First-principles data

Br6CaCsU (P-31c, trigonal) | r2SCAN+U | quadrupole coupling size (Ca) 0.110 MHz | highest NQR line (Ca) 0.023 MHz | field gradient Vzz (Br) -6.79 ×10²¹ V/m² | field gradient's asymmetry (Br) 0.48 | quadrupole coupling size (Br) 50.7 MHz | highest NQR line (Br) 26.3 MHz
V3(PO4)2 (vanadium(II) phosphate) (P21/c, monoclinic) | r2SCAN+U | bulk modulus 66 GPa